First-principles data

Q: What does hybrid DFT (HSE06) give for the Li_i defect in post-aragonite barium carbonate (remark: further charges may be stable)?
A: The ε(0/+) − E_v is 4.93 eV and the E_c − ε(0/+) is 1.54 eV.